{"compound": "(100) tetragonal Sc2Pt2In surface", "space_group": "No. 127", "system": "11.3 Å thick layer", "method": "GGA-PBEsol", "γ_surf [J m-2]": 1.6}
{"compound": "(10-10) hexagonal TiCoAl surface", "space_group": "No. 194", "system": "7.2 Å thick layer", "method": "HSE06 hybrid DFT", "remark": "doubtful: it includes the strain energy of another functional's geometry", "γ_surf [J m-2]": 2.4}
{"compound": "(110) orthorhombic HgZnSSe surface", "space_group": "No. 17", "system": "16.3 Å thick layer", "method": "HSE06 hybrid DFT", "γ_surf [J m-2]": 0.2}
{"compound": "(100) tetragonal Y3CBi surface", "space_group": "No. 127", "system": "10.3 Å thick layer", "method": "DFT-LDA", "remark": "doubtful: it includes the strain energy of another functional's geometry", "γ_surf [J m-2]": 1.2}
{"compound": "(10-11) rhombohedral Mg2Hf2Pt3 surface", "space_group": "No. 166", "system": "3.9 Å thick layer", "method": "HSE06 hybrid DFT", "remark": "doubtful: it includes the strain energy of another functional's geometry", "γ_surf [J m-2]": 1.7}
{"compound": "(100) tetragonal SrPt2GaAl surface", "space_group": "No. 119", "system": "6.3 Å thick layer", "method": "r2SCAN+SOC", "remark": "doubtful: it includes the strain energy of another functional's geometry", "γ_surf [J m-2]": 1.1}
{"compound": "PdAgZn2", "space_group": "Fm-3m", "system": "(110) surface, 8.7 Å film", "method": "r2SCAN+D3(BJ)", "γ_surf [J m-2]": 1.5}
{"compound": "(100) monoclinic InGa4Al surface", "space_group": "No. 12", "system": "13.5 Å thick layer", "method": "GGA-PBEsol", "γ_surf [J m-2]": 0.5}
{"compound": "(010) monoclinic NbP2 surface", "space_group": "No. 12", "system": "8.1 Å thick layer", "method": "vdW-DF3-opt2", "remark": "doubtful: it includes the strain energy of another functional's geometry", "γ_surf [J m-2]": 2.1}
{"compound": "(110) monoclinic SrV3O8 surface", "space_group": "No. 12", "system": "14.0 Å thick layer", "method": "r2SCAN meta-GGA", "γ_surf [J m-2]": 1.0}
{"compound": "(110) tetragonal CsAuC2 surface", "space_group": "No. 123", "system": "16.7 Å thick layer", "method": "optB88-vdW", "remark": "doubtful: it includes the strain energy of another functional's geometry", "γ_surf [J m-2]": 0.2}
{"compound": "(001) cubic KSbF6 surface", "space_group": "No. 225", "system": "4.5 Å thick layer", "method": "GGA-PBEsol", "γ_surf [J m-2]": 0.1}
{"compound": "(10-10) hexagonal Sr2CaAg6 surface", "space_group": "No. 191", "system": "7.1 Å thick layer", "method": "GGA-PBEsol", "γ_surf [J m-2]": 0.8}
{"compound": "(100) orthorhombic ZrCoSi3 surface", "space_group": "No. 65", "system": "7.6 Å thick layer", "method": "GGA-PBEsol", "γ_surf [J m-2]": 2.1}
{"compound": "(111) cubic Mn8N surface", "space_group": "No. 225", "system": "12.4 Å thick layer", "method": "GGA-PBEsol", "remark": "doubtful", "γ_surf [J m-2]": 3.2}
{"compound": "InGa4P5", "space_group": "R3m", "system": "(11-20) surface, 3.9 Å film", "method": "MACE-MPA-0+D3(BJ) (machine-learned potential)", "γ_surf [J m-2]": 0.8}
{"compound": "(101) tetragonal Hf2Ge surface", "space_group": "No. 140", "system": "10.2 Å thick layer", "method": "DFT-LDA", "remark": "doubtful: it includes the strain energy of another functional's geometry", "γ_surf [J m-2]": 2.3}
{"compound": "Ba2GeNAs", "space_group": "P21/m", "system": "(010) surface, 4.2 Å film", "method": "DFT-LDA", "remark": "doubtful: it includes the strain energy of another functional's geometry", "γ_surf [J m-2]": 0.6}
{"compound": "(010) orthorhombic Ge3O4 surface", "space_group": "No. 55", "system": "16.7 Å thick layer", "method": "r2SCAN+rVV10", "γ_surf [J m-2]": 0.6}
{"compound": "(100) tetragonal CaZnPtGe2 surface", "space_group": "No. 119", "system": "4.2 Å thick layer", "method": "BEEF-vdW", "remark": "doubtful: it includes the strain energy of another functional's geometry", "γ_surf [J m-2]": 0.7}
{"compound": "(11-20) rhombohedral Sc2BiTe surface", "space_group": "No. 166", "system": "6.2 Å thick layer", "method": "DFT-LDA", "γ_surf [J m-2]": 1.0}
{"compound": "Ta2Co3Cu3", "space_group": "Cm", "system": "(010) surface, 5.4 Å film", "method": "HSE06 hybrid DFT", "remark": "doubtful: it includes the strain energy of another functional's geometry", "γ_surf [J m-2]": 2.7}
{"compound": "(100) monoclinic YAu3Ga2 surface", "space_group": "No. 12", "system": "7.6 Å thick layer", "method": "GGA-PBEsol", "γ_surf [J m-2]": 1.2}
{"compound": "(001) triclinic KHSeO3 surface", "space_group": "No. 2", "system": "11.7 Å thick layer", "method": "HISS", "remark": "doubtful: it includes the strain energy of another functional's geometry", "γ_surf [J m-2]": 0.1}